At the HSE06 hybrid DFT level, the Cd_Ge defect in α-quartz GeO2 in #152 shows a nearest-neighbor Cd-O distance (charge state -2) of 2.11 Å and an off-center displacement of Cd (charge state -2) of 0.23 Å.